DFT results

r2SCAN with HSE06 band edges gives an Al atom occupying a Ti lattice site (Al_Ti) in Mg2Ti3O8 [P63mc] (remark: further charges may be stable) a no. of unpaired e⁻ (charge 0) of 1 and a no. of unpaired e⁻ (charge -1) of 0.00.
r2SCAN gives Li4LaAg5 [P4/mmm] an E_form of -0.16 eV atom⁻¹.
r2SCAN gives the (10-1) surface of Gd2B4O9 [P-1] (ending in BO over O, from the bulk band edges) an EA of 2.89 eV.
r2SCAN predicts that the barium–hafnium anti-site defect pair in BaHfF6 [Cmme] (charge: 0) has a ΔE for site exchange of a nearby atom pair of 3.53 eV.
r2SCAN+rVV10 gives GdInI6 [C2] an E_form of -1.09 eV atom⁻¹.
r2SCAN predicts that S on Si's site next to Se on Si's site in diamond cubic Si [Fd-3m] has a double donor level (2+/+) above Ev of 0.43 eV and a donor level (+/0) above Ev of 0.67 eV.
HSE06 gives the Si-Y pair (Si_Zr–Y_Zr) in baddeleyite (ZrO2) an acceptor level (0/−) above Ev of 0.83 eV and an acceptor level (0/−) below Ec of 4.38 eV.
r2SCAN+rVV10 predicts that the (010) Bi3InSn2Se8 surface [C2/m] (outermost layer Bi3InSn2Se8, subsurface Bi3InSn2Se8) has a surface energy γ of 0.53 J/m2.
r2SCAN+rVV10 gives the (101) AgIn3As2Se2 surface [P-4m2] (outermost layer As, subsurface In, As and In and, on the other side, outermost layer Ag, subsurface Se) an average surface energy of 0.76 J/m2 and a mean direction-averaged surface stress (tensile positive) of 0.4 N/m.
r2SCAN gives a neutral Ni vacancy defect (Vac_Ni) in Sc2Ni2In [P4/mbm] (Ni-rich) a defect formation energy of 0.74 eV.
HSE06 predicts that Al on As's site in zinc-blende AlAs [F-43m] has a free-to-bound emission linewidth at 300 K (hole capture in charge state -1) of 0.33 eV.
r2SCAN+rVV10 gives the (11-20) surface of CdIn4Sb4S [R3m] (ending in CdIn4Sb4S over CdIn4Sb4S) a surface energy γ of 0.50 J/m2.
r2SCAN predicts that a neutral C vacancy defect (Va_C) in V4SiC2 [Cmcm] (C-rich) has a defect formation energy of 1.78 eV.
DD-RSH-CAM gives a Fe atom occupying a C lattice site (Fe_C) in 4H-SiC (site 2a at 0 0 0.19) a ZPL of the conduction-band-to-defect transition (initial charge state +2) of 1.76 eV, a lattice relaxation energy for electron capture by the +2 charge state of 0.40 eV, an average vibrational quantum for electron capture by a centre of charge +2 of 67 meV, a Huang–Rhys factor (lower bound) for electron capture in the +2 charge state of 6.0, a classical nonradiative multiphonon (NMP) barrier for electron capture in charge state +2 of 1.17 eV and an emission peak energy for radiative electron capture in charge state +2 of 1.36 eV.
r2SCAN+rVV10 predicts that the (010) surface of C6H5Br3Se [C2/c] (ending in half a plane of Br over 2 Se) has an occupied surface-state level above the bulk VBM of 0.13 eV and a direction-averaged surface stress (tensile positive) of 0.1 N/m.
r2SCAN predicts that the (001) surface of SbO(AsO4) [P212121] (outermost layer 2 O, subsurface Sb, from the bulk band edges) has an ionisation energy of 9.79 eV.
r2SCAN+rVV10 gives UBr2Cl [Cmcm] an area-normalized exfoliation energy of 14.7 meV/Å^2, an energy of exfoliation of 68 meV per atom, a monolayer IP of 4.64 eV and a monolayer electron affinity of 3.81 eV.
r2SCAN+rVV10 predicts that the (011) BaLaAuTe2S surface [Cmcm] (outermost layer Au, subsurface Te) has an occupied surface-state level above the bulk VBM of 0.33 eV and a direction-averaged surface stress (tensile positive) of 0.5 N/m.
r2SCAN+rVV10 gives AgMgBr4 [P-1] an atomic volume of 27.2 Å^3/atom.
HSE06 gives BiSb3Te3S3 [Cm] a theoretical energy band gap of an isolated layer of 1.29 eV.
r2SCAN with HSE06 band edges predicts that a cerium dopant on a germanium site in phenacite-type Ge3N4 (chemical potential limit: equilibrium with host decomposition phases) has a midgap formation energy of 2.65 eV.
r2SCAN gives a neutral Si vacancy defect (Vac_Si) in YRu2Si2 [I4/mmm] (Si-rich) a formation energy without structural relaxation of 5.08 eV and a total magnetic moment change ΔM of 0.0 μ_B.
r2SCAN predicts that the (010) IrF4 surface [Fdd2] (outermost layer a half-occupied layer of F, subsurface a half-occupied layer of F and Ir, from the bulk band edges) has an EA of 7.86 eV.
HSE06 gives the (010) GeO surface [Pca21] (outermost layer Ge, subsurface O, from the bulk band edges) an EA of 2.67 eV.
r2SCAN gives the (105) surface of YBi2Cu2O4Se2 [I4/mmm] (ending in O over Cu, O and Se) a Δz of surface O (positive away from the slab center) of -0.28 Å.
r2SCAN gives the (001) surface of BaSeO3 [P21/m] (ending in O over Se) a surface energy γ of 0.29 J/m2.
r2SCAN with HSE06 band edges predicts that a K vacancy defect (Vac_K) in KNaNdTaO5 [P4/nmm] (remark: further charges may be stable; 4f levels left out) has an acceptor level (0/−) above Ev of 1.15 eV and an acceptor level (0/−) below Ec of 3.82 eV.
r2SCAN gives the (001) Sr2InTaO6 surface [P21/c] (outermost layer 2 O, subsurface InTa and, on the other side, outermost layer O, subsurface 2 Sr) an average surface energy of 1.26 J/m2, an occupied surface-state level above the bulk VBM of 0.69 eV, an energy separation of unfilled surface states below the conduction-band bottom of 0.97 eV and a mean direction-averaged surface stress (tensile positive) of 1.5 N/m.
r2SCAN+rVV10 gives a disordered solid solution of Cu2CdGeTe2.5Se1.5 [I-42m] an energy of mixing of 13.4 meV per atom, an interaction parameter Ω of 0.114 eV per shared site, a crystallographic density Dx of 5.97 g cm⁻³ and a relative volume of mixing ΔV_mix/V_Vegard of 0.0 %.
r2SCAN predicts that the (010) Y4Co4Ga surface [C2/m] (outermost layer Y4Co4Ga, subsurface Y4Co4Ga) has a direction-averaged surface stress (tensile positive) of 1.1 N/m.
r2SCAN+rVV10 with HSE06 band edges gives a Te antisite on the Zn site (Te_Zn) in Cd4ZnTe5 [R3m] a double donor level (2+/+) above Ev of 0.03 eV, a double donor level (2+/+) below Ec of 1.54 eV, a donor level (+/0) above Ev of 0.29 eV, a donor level (+/0) below Ec of 1.28 eV, an acceptor level (0/−) above Ev of 1.25 eV and an acceptor level (0/−) below Ec of 0.32 eV.
r2SCAN gives the (0001) low-temperature phase MnBi surface (outermost layer a half-occupied layer of Mn, subsurface Bi) a local magnetic moment of the topmost Mn atoms of 4.34 μ_B.